orthorhombic Nb$_{11}$Mo (Cmmm) / PBEsol / lowest zone-center optical phonon frequency (negative if imaginary): 105.9 cm-1
rhombohedral V$_{5}$Co$_{8}$ (R$\bar{3}$m) / MEAM (force field) / lowest zone-center optical phonon frequency (negative if imaginary): 107.0 cm-1